With G0W0@ωB97X-D3(BJ)//ωB97X-D3(BJ), we obtain for gaseous THF (name: tetrahydrofuran) a binding energy of occupied level 1 (counted from the highest, with levels of like energy grouped) of 9.8 eV, a binding energy of occupied level 2 (counted from the highest, with levels of like energy grouped) of 11.6 eV, a binding energy of occupied level 3 (counted from the highest, with levels of like energy grouped) of 12.3 eV, a binding energy of occupied level 4 (counted from the highest, with levels of like energy grouped) of 12.7 eV, a binding energy of occupied level 5 (counted from the highest, with levels of like energy grouped) of 14.3 eV and a binding energy of occupied level 6 (counted from the highest, with levels of like energy grouped) of 15.0 eV.

With G0W0@ωB97X-D3(BJ)//ωB97X-D3(BJ), we obtain for gaseous Ta(tBu)F4 (name: (tert-butyl)tetrafluorotantalum) (remark: not checked against measurements) a binding energy of occupied level 1 (counted from the highest, with levels of like energy grouped) of 10.4 eV, a binding energy of occupied level 2 (counted from the highest, with levels of like energy grouped) of 12.6 eV, a binding energy of occupied level 3 (counted from the highest, with levels of like energy grouped) of 13.8 eV, a binding energy of occupied level 4 (counted from the highest, with levels of like energy grouped) of 14.1 eV, a binding energy of occupied level 5 (counted from the highest, with levels of like energy grouped) of 14.2 eV and a binding energy of occupied level 6 (counted from the highest, with levels of like energy grouped) of 14.4 eV.

With G0W0@ωB97X-D3(BJ)//ωB97X-D3(BJ), we obtain for gaseous AlH2(NHMe) (name: dihydrido(methylamido)aluminium) a binding energy of occupied level 1 (counted from the highest, with levels of like energy grouped) of 9.4 eV.

Calculations on gaseous MoSF (name: fluorosulfidomolybdenum) with G0W0@ωB97X-D3(BJ)//ωB97X-D3(BJ) (remark: not checked against measurements) yield a binding energy of occupied level 1 (counted from the highest, with levels of like energy grouped) of 8.8 eV, a binding energy of occupied level 2 (counted from the highest, with levels of like energy grouped) of 9.8 eV, a binding energy of occupied level 3 (counted from the highest, with levels of like energy grouped) of 9.9 eV, a binding energy of occupied level 4 (counted from the highest, with levels of like energy grouped) of 10.5 eV, a binding energy of occupied level 5 (counted from the highest, with levels of like energy grouped) of 10.8 eV and a binding energy of occupied level 6 (counted from the highest, with levels of like energy grouped) of 11.0 eV.

With G0W0@ωB97X-D3(BJ)//ωB97X-D3(BJ), we obtain for gaseous B(iPr)Cl2 (name: dichloro(isopropyl)borane) a binding energy of occupied level 1 (counted from the highest, with levels of like energy grouped) of 11.2 eV, a binding energy of occupied level 2 (counted from the highest, with levels of like energy grouped) of 11.6 eV, a binding energy of occupied level 3 (counted from the highest, with levels of like energy grouped) of 12.0 eV, a binding energy of occupied level 4 (counted from the highest, with levels of like energy grouped) of 12.4 eV, a binding energy of occupied level 5 (counted from the highest, with levels of like energy grouped) of 12.5 eV and a binding energy of occupied level 6 (counted from the highest, with levels of like energy grouped) of 13.2 eV.

Calculations on gaseous Ir(acac) (name: (acetylacetonato)iridium) with G0W0@ωB97X-D3(BJ)//ωB97X-D3(BJ) (remark: not checked against measurements) yield a binding energy of occupied level 1 (counted from the highest, with levels of like energy grouped) of 6.7 eV, a binding energy of occupied level 2 (counted from the highest, with levels of like energy grouped) of 7.0 eV, a binding energy of occupied level 3 (counted from the highest, with levels of like energy grouped) of 7.1 eV, a binding energy of occupied level 4 (counted from the highest, with levels of like energy grouped) of 7.9 eV, a binding energy of occupied level 5 (counted from the highest, with levels of like energy grouped) of 9.3 eV and a binding energy of occupied level 6 (counted from the highest, with levels of like energy grouped) of 11.5 eV.

Calculations on gaseous MoF6 (name: molybdenum hexafluoride) with G0W0@ωB97X-D3(BJ)//ωB97X-D3(BJ) (remark: not checked against measurements) yield a binding energy of occupied level 1 (counted from the highest, with levels of like energy grouped) of 15.5 eV, a binding energy of occupied level 2 (counted from the highest, with levels of like energy grouped) of 16.2 eV, a binding energy of occupied level 3 (counted from the highest, with levels of like energy grouped) of 16.9 eV, a binding energy of occupied level 4 (counted from the highest, with levels of like energy grouped) of 18.0 eV, a binding energy of occupied level 5 (counted from the highest, with levels of like energy grouped) of 18.8 eV and a binding energy of occupied level 6 (counted from the highest, with levels of like energy grouped) of 19.7 eV.

Calculations on gaseous Co(EtCp)(OH) (name: (ethylcyclopentadienyl)(hydroxo)cobalt) with G0W0@ωB97X-D3(BJ)//ωB97X-D3(BJ) (remark: not checked against measurements) yield a binding energy of occupied level 1 (counted from the highest, with levels of like energy grouped) of 8.1 eV, a binding energy of occupied level 2 (counted from the highest, with levels of like energy grouped) of 8.3 eV, a binding energy of occupied level 3 (counted from the highest, with levels of like energy grouped) of 8.9 eV, a binding energy of occupied level 4 (counted from the highest, with levels of like energy grouped) of 9.0 eV, a binding energy of occupied level 5 (counted from the highest, with levels of like energy grouped) of 9.2 eV and a binding energy of occupied level 6 (counted from the highest, with levels of like energy grouped) of 10.0 eV.

Calculations on gaseous MgCp(OtBu) (name: (tert-butoxo)(cyclopentadienyl)magnesium) with G0W0@ωB97X-D3(BJ)//ωB97X-D3(BJ) yield a binding energy of occupied level 1 (counted from the highest, with levels of like energy grouped) of 9.0 eV.

With G0W0@ωB97X-D3(BJ)//ωB97X-D3(BJ), we obtain for gaseous YI2(OH) (name: hydroxodiiodoyttrium) (remark: not checked against measurements) a binding energy of occupied level 1 (counted from the highest, with levels of like energy grouped) of 9.6 eV, a binding energy of occupied level 2 (counted from the highest, with levels of like energy grouped) of 9.9 eV, a binding energy of occupied level 3 (counted from the highest, with levels of like energy grouped) of 10.2 eV, a binding energy of occupied level 4 (counted from the highest, with levels of like energy grouped) of 10.8 eV, a binding energy of occupied level 5 (counted from the highest, with levels of like energy grouped) of 12.4 eV and a binding energy of occupied level 6 (counted from the highest, with levels of like energy grouped) of 16.7 eV.

Calculations on gaseous Ru(PhEt)(cod) (name: (1,5-cyclooctadiene)(ethylbenzene)ruthenium) with G0W0@ωB97X-D3(BJ)//ωB97X-D3(BJ) (remark: not checked against measurements) yield a binding energy of occupied level 1 (counted from the highest, with levels of like energy grouped) of 6.7 eV, a binding energy of occupied level 2 (counted from the highest, with levels of like energy grouped) of 6.8 eV, a binding energy of occupied level 3 (counted from the highest, with levels of like energy grouped) of 7.3 eV, a binding energy of occupied level 4 (counted from the highest, with levels of like energy grouped) of 7.8 eV, a binding energy of occupied level 5 (counted from the highest, with levels of like energy grouped) of 8.7 eV and a binding energy of occupied level 6 (counted from the highest, with levels of like energy grouped) of 10.2 eV.

With G0W0@ωB97X-D3(BJ)//ωB97X-D3(BJ), we obtain for gaseous YEtCl2 (name: dichloro(ethyl)yttrium) (remark: not checked against measurements) a binding energy of occupied level 1 (counted from the highest, with levels of like energy grouped) of 9.1 eV, a binding energy of occupied level 2 (counted from the highest, with levels of like energy grouped) of 11.4 eV, a binding energy of occupied level 3 (counted from the highest, with levels of like energy grouped) of 11.6 eV, a binding energy of occupied level 4 (counted from the highest, with levels of like energy grouped) of 11.8 eV, a binding energy of occupied level 5 (counted from the highest, with levels of like energy grouped) of 12.4 eV and a binding energy of occupied level 6 (counted from the highest, with levels of like energy grouped) of 13.1 eV.

With G0W0@ωB97X-D3(BJ)//ωB97X-D3(BJ), we obtain for gaseous Si2Br6 (name: hexabromodisilane) a binding energy of occupied level 1 (counted from the highest, with levels of like energy grouped) of 10.2 eV, a binding energy of occupied level 2 (counted from the highest, with levels of like energy grouped) of 10.9 eV, a binding energy of occupied level 3 (counted from the highest, with levels of like energy grouped) of 11.5 eV, a binding energy of occupied level 4 (counted from the highest, with levels of like energy grouped) of 11.8 eV, a binding energy of occupied level 5 (counted from the highest, with levels of like energy grouped) of 11.9 eV and a binding energy of occupied level 6 (counted from the highest, with levels of like energy grouped) of 13.5 eV.

With G0W0@ωB97X-D3(BJ)//ωB97X-D3(BJ), we obtain for gaseous RuF2(NH2) (name: amidodifluororuthenium) (remark: not checked against measurements; a ground state's spin is unsure) a binding energy of occupied level 1 (counted from the highest, with levels of like energy grouped) of 9.1 eV, a binding energy of occupied level 2 (counted from the highest, with levels of like energy grouped) of 9.5 eV, a binding energy of occupied level 3 (counted from the highest, with levels of like energy grouped) of 9.8 eV, a binding energy of occupied level 4 (counted from the highest, with levels of like energy grouped) of 9.9 eV, a binding energy of occupied level 5 (counted from the highest, with levels of like energy grouped) of 10.2 eV and a binding energy of occupied level 6 (counted from the highest, with levels of like energy grouped) of 11.7 eV.

With G0W0@ωB97X-D3(BJ)//ωB97X-D3(BJ), we obtain for gaseous PMe2(NiPr2) (name: (diisopropylamino)dimethylphosphine) a binding energy of occupied level 1 (counted from the highest, with levels of like energy grouped) of 8.1 eV, a binding energy of occupied level 2 (counted from the highest, with levels of like energy grouped) of 8.4 eV, a binding energy of occupied level 3 (counted from the highest, with levels of like energy grouped) of 11.4 eV, a binding energy of occupied level 4 (counted from the highest, with levels of like energy grouped) of 11.6 eV, a binding energy of occupied level 5 (counted from the highest, with levels of like energy grouped) of 12.0 eV and a binding energy of occupied level 6 (counted from the highest, with levels of like energy grouped) of 12.8 eV.

With G0W0@ωB97X-D3(BJ)//ωB97X-D3(BJ), we obtain for gaseous Zn(O2CH)2 (name: bis(formato)zinc) a binding energy of occupied level 1 (counted from the highest, with levels of like energy grouped) of 11.7 eV.

Calculations on gaseous Rh(SiH3)(CO)4 (name: tetracarbonyl(silyl)rhodium) with G0W0@ωB97X-D3(BJ)//ωB97X-D3(BJ) (remark: not checked against measurements) yield a binding energy of occupied level 1 (counted from the highest, with levels of like energy grouped) of 8.9 eV, a binding energy of occupied level 2 (counted from the highest, with levels of like energy grouped) of 10.1 eV, a binding energy of occupied level 3 (counted from the highest, with levels of like energy grouped) of 10.8 eV, a binding energy of occupied level 4 (counted from the highest, with levels of like energy grouped) of 12.4 eV, a binding energy of occupied level 5 (counted from the highest, with levels of like energy grouped) of 15.7 eV and a binding energy of occupied level 6 (counted from the highest, with levels of like energy grouped) of 16.1 eV.

Calculations on gaseous InEtCl2 (name: dichloro(ethyl)indium) with G0W0@ωB97X-D3(BJ)//ωB97X-D3(BJ) yield a binding energy of occupied level 1 (counted from the highest, with levels of like energy grouped) of 10.4 eV.

Calculations on gaseous TiCl2(NH2)2 (name: diamidodichlorotitanium) with G0W0@ωB97X-D3(BJ)//ωB97X-D3(BJ) (remark: not checked against measurements) yield a binding energy of occupied level 1 (counted from the highest, with levels of like energy grouped) of 10.2 eV, a binding energy of occupied level 2 (counted from the highest, with levels of like energy grouped) of 10.7 eV, a binding energy of occupied level 3 (counted from the highest, with levels of like energy grouped) of 11.4 eV, a binding energy of occupied level 4 (counted from the highest, with levels of like energy grouped) of 11.8 eV, a binding energy of occupied level 5 (counted from the highest, with levels of like energy grouped) of 11.9 eV and a binding energy of occupied level 6 (counted from the highest, with levels of like energy grouped) of 12.1 eV.

With G0W0@ωB97X-D3(BJ)//ωB97X-D3(BJ), we obtain for gaseous GeMe3(SiH3) (name: trimethyl(silyl)germane) a binding energy of occupied level 1 (counted from the highest, with levels of like energy grouped) of 9.7 eV, a binding energy of occupied level 2 (counted from the highest, with levels of like energy grouped) of 10.6 eV, a binding energy of occupied level 3 (counted from the highest, with levels of like energy grouped) of 12.4 eV, a binding energy of occupied level 4 (counted from the highest, with levels of like energy grouped) of 13.9 eV, a binding energy of occupied level 5 (counted from the highest, with levels of like energy grouped) of 14.4 eV and a binding energy of occupied level 6 (counted from the highest, with levels of like energy grouped) of 15.8 eV.

With G0W0@ωB97X-D3(BJ)//ωB97X-D3(BJ), we obtain for gaseous CH2tBu (name: neopentyl radical) (remark: not checked against measurements) a binding energy of occupied level 1 (counted from the highest, with levels of like energy grouped) of 8.4 eV, a binding energy of occupied level 2 (counted from the highest, with levels of like energy grouped) of 11.8 eV, a binding energy of occupied level 3 (counted from the highest, with levels of like energy grouped) of 12.1 eV, a binding energy of occupied level 4 (counted from the highest, with levels of like energy grouped) of 13.3 eV, a binding energy of occupied level 5 (counted from the highest, with levels of like energy grouped) of 13.8 eV and a binding energy of occupied level 6 (counted from the highest, with levels of like energy grouped) of 14.5 eV.

With G0W0@ωB97X-D3(BJ)//ωB97X-D3(BJ), we obtain for gaseous SiMe3I (name: iodotrimethylsilane) a binding energy of occupied level 1 (counted from the highest, with levels of like energy grouped) of 9.5 eV, a binding energy of occupied level 2 (counted from the highest, with levels of like energy grouped) of 10.9 eV, a binding energy of occupied level 3 (counted from the highest, with levels of like energy grouped) of 11.6 eV, a binding energy of occupied level 4 (counted from the highest, with levels of like energy grouped) of 13.9 eV, a binding energy of occupied level 5 (counted from the highest, with levels of like energy grouped) of 14.3 eV and a binding energy of occupied level 6 (counted from the highest, with levels of like energy grouped) of 14.8 eV.

With G0W0@ωB97X-D3(BJ)//ωB97X-D3(BJ), we obtain for gaseous AlCl(OH2) (name: aquachloroaluminium) a binding energy of occupied level 1 (counted from the highest, with levels of like energy grouped) of 8.4 eV.

With G0W0@ωB97X-D3(BJ)//ωB97X-D3(BJ), we obtain for gaseous ZnF2 (name: zinc difluoride) a binding energy of occupied level 1 (counted from the highest, with levels of like energy grouped) of 14.0 eV.

Calculations on gaseous BH2(NMe2) (name: (dimethylamino)borane) with G0W0@ωB97X-D3(BJ)//ωB97X-D3(BJ) yield a binding energy of occupied level 1 (counted from the highest, with levels of like energy grouped) of 9.9 eV, a binding energy of occupied level 2 (counted from the highest, with levels of like energy grouped) of 11.8 eV, a binding energy of occupied level 3 (counted from the highest, with levels of like energy grouped) of 13.3 eV, a binding energy of occupied level 4 (counted from the highest, with levels of like energy grouped) of 13.6 eV, a binding energy of occupied level 5 (counted from the highest, with levels of like energy grouped) of 14.3 eV and a binding energy of occupied level 6 (counted from the highest, with levels of like energy grouped) of 15.0 eV.

With G0W0@ωB97X-D3(BJ)//ωB97X-D3(BJ), we obtain for gaseous Si(NH2)2 (name: diamidosilicon) a binding energy of occupied level 1 (counted from the highest, with levels of like energy grouped) of 8.9 eV, a binding energy of occupied level 2 (counted from the highest, with levels of like energy grouped) of 9.9 eV, a binding energy of occupied level 3 (counted from the highest, with levels of like energy grouped) of 11.3 eV, a binding energy of occupied level 4 (counted from the highest, with levels of like energy grouped) of 14.2 eV, a binding energy of occupied level 5 (counted from the highest, with levels of like energy grouped) of 16.6 eV and a binding energy of occupied level 6 (counted from the highest, with levels of like energy grouped) of 17.3 eV.

With G0W0@ωB97X-D3(BJ)//ωB97X-D3(BJ), we obtain for gaseous SiH3Me (name: methylsilane) a binding energy of occupied level 1 (counted from the highest, with levels of like energy grouped) of 11.9 eV, a binding energy of occupied level 2 (counted from the highest, with levels of like energy grouped) of 12.4 eV, a binding energy of occupied level 3 (counted from the highest, with levels of like energy grouped) of 14.7 eV and a binding energy of occupied level 4 (counted from the highest, with levels of like energy grouped) of 17.7 eV.

Calculations on gaseous Ge(NH2)3 (name: triamidogermanium) with G0W0@ωB97X-D3(BJ)//ωB97X-D3(BJ) (remark: not checked against measurements) yield a binding energy of occupied level 1 (counted from the highest, with levels of like energy grouped) of 7.5 eV, a binding energy of occupied level 2 (counted from the highest, with levels of like energy grouped) of 9.7 eV, a binding energy of occupied level 3 (counted from the highest, with levels of like energy grouped) of 10.2 eV, a binding energy of occupied level 4 (counted from the highest, with levels of like energy grouped) of 10.5 eV, a binding energy of occupied level 5 (counted from the highest, with levels of like energy grouped) of 11.2 eV and a binding energy of occupied level 6 (counted from the highest, with levels of like energy grouped) of 13.2 eV.

Calculations on gaseous SiMe(OH)2 (name: dihydroxo(methyl)silicon) with G0W0@ωB97X-D3(BJ)//ωB97X-D3(BJ) (remark: not checked against measurements) yield a binding energy of occupied level 1 (counted from the highest, with levels of like energy grouped) of 7.9 eV, a binding energy of occupied level 2 (counted from the highest, with levels of like energy grouped) of 11.7 eV, a binding energy of occupied level 3 (counted from the highest, with levels of like energy grouped) of 12.1 eV, a binding energy of occupied level 4 (counted from the highest, with levels of like energy grouped) of 12.4 eV, a binding energy of occupied level 5 (counted from the highest, with levels of like energy grouped) of 12.7 eV and a binding energy of occupied level 6 (counted from the highest, with levels of like energy grouped) of 12.7 eV.

Calculations on gaseous TiCl3(OCH2CF3) (name: trichloro(2,2,2-trifluoroethoxo)titanium) with G0W0@ωB97X-D3(BJ)//ωB97X-D3(BJ) (remark: not checked against measurements) yield a binding energy of occupied level 1 (counted from the highest, with levels of like energy grouped) of 11.6 eV, a binding energy of occupied level 2 (counted from the highest, with levels of like energy grouped) of 11.8 eV, a binding energy of occupied level 3 (counted from the highest, with levels of like energy grouped) of 12.6 eV, a binding energy of occupied level 4 (counted from the highest, with levels of like energy grouped) of 12.7 eV, a binding energy of occupied level 5 (counted from the highest, with levels of like energy grouped) of 13.1 eV and a binding energy of occupied level 6 (counted from the highest, with levels of like energy grouped) of 13.2 eV.

Calculations on gaseous MoOBr3 (name: tribromooxomolybdenum) with G0W0@ωB97X-D3(BJ)//ωB97X-D3(BJ) (remark: not checked against measurements) yield a binding energy of occupied level 1 (counted from the highest, with levels of like energy grouped) of 8.8 eV, a binding energy of occupied level 2 (counted from the highest, with levels of like energy grouped) of 10.6 eV, a binding energy of occupied level 3 (counted from the highest, with levels of like energy grouped) of 10.9 eV, a binding energy of occupied level 4 (counted from the highest, with levels of like energy grouped) of 11.0 eV, a binding energy of occupied level 5 (counted from the highest, with levels of like energy grouped) of 11.2 eV and a binding energy of occupied level 6 (counted from the highest, with levels of like energy grouped) of 11.8 eV.

With G0W0@ωB97X-D3(BJ)//ωB97X-D3(BJ), we obtain for gaseous Sr(OH) (name: hydroxostrontium) (remark: not checked against measurements) a binding energy of occupied level 1 (counted from the highest, with levels of like energy grouped) of 5.4 eV, a binding energy of occupied level 2 (counted from the highest, with levels of like energy grouped) of 9.8 eV, a binding energy of occupied level 3 (counted from the highest, with levels of like energy grouped) of 14.4 eV and a binding energy of occupied level 4 (counted from the highest, with levels of like energy grouped) of 27.9 eV.